First-principles data

crystal & space group & method & result \\
\hline
TiNiCuAl & F4̄3m, no. 216 & r²SCAN & ΔEf -0.50 eV per atom \\
K₃CeU₂Te₆ & C2/m, no. 12 & r²SCAN+rVV10 & calculated direct band gap 0.55 eV; calculated Eg^SOC 0.39 eV \\
Zr₂Cr₄Ge₃C₃ & C2/c, no. 15 & r²SCAN & mean net atomic charge of Zr from Bader analysis 1.74 e; mean net atomic charge of Cr from Bader analysis 1.03 e; mean net atomic charge of Ge from Bader analysis -0.80 e; mean net atomic charge of C from Bader analysis -1.73 e \\
CoNi₂Zn & Cmmm, no. 65 & r²SCAN & electric field gradient Vzz at Co -5.19 ×10²¹ V/m²; ηQ(Co) 0.24; Co quadrupolar coupling magnitude 52.7 MHz; position of the highest-frequency peak in the cobalt NQR spectrum 11.2 MHz; electric field gradient Vzz at Ni 1.60 ×10²¹ V/m²; ηQ(Ni) 0.17 \\
TiAuZn₂ & F4̄3m, no. 216 & r²SCAN & reflectivity for light of wavelength 450 nm 36 %; reflectivity for light of wavelength 550 nm 42 %; reflectivity for light of wavelength 633 nm 49 %; reflectivity for light of wavelength 650 nm 50 % \\
Y2Cu2Ge3 & Cmcm & r²SCAN & average imaginary part of the interband relative permittivity (800–2500 nm) 24 \\
sodium permanganate (NaMnO₄) & P2₁/c, no. 14 & r²SCAN & average QTAIM atomic volume of Na 8.5 Å3; average QTAIM atomic volume of Mn 7.1 Å3; average QTAIM atomic volume of O 17.0 Å3 \\
ScHf₃ & P6₃/mmc, no. 194 & r²SCAN & bulk modulus B0 95 GPa \\
Ca4YIn5 & P4/mmm & r²SCAN & C11 55.7 GPa; C12 34.6 GPa; C13 35.0 GPa; C33 53.9 GPa; C44 41.5 GPa; C66 43.1 GPa \\
CuZn₂Cl₆ & C2/c, no. 15 & r²SCAN+U+rVV10 & mean combined spin moment of each Cu atom and the polarization it induces 1 Bohr magnetons \\
Ba2Mg2B2TeO10 & Cmce & r²SCAN & bulk modulus B0 111 GPa \\
Y₃ScAl₈ & P3m1, no. 156 & r²SCAN & Y 4d contribution to N(EF) in states per eV per Y atom 0.94; Sc 3d contribution to N(EF) in states per eV per Sc atom 1.14; Al 3p contribution to N(EF) in states per eV per Al atom 0.27 \\
Mg30FeSnO32 & P4/mmm & HSE & calculated Eg^SOC 2.88 eV \\
Ba₃V₄(PO₄)₆ & P2₁, no. 4 & HSE & calculated direct band gap 3.09 eV \\
orthorhombic mercuric oxide & - & r²SCAN+rVV10 & ratio of bulk modulus to shear modulus 3.30; longitudinal wave speed cL 2.55 km/s; shear-wave speed cs 1.19 km/s; average sound velocity 1.34 km/s; Debye temperature TD 158 K; minimum phonon thermal conductivity 0.43 W/(m K) \\
CuIrTeO₆ & P3̄1c, no. 163 & r²SCAN & Fermi-level DOS including spin-orbit effects 0.46 per eV per atom \\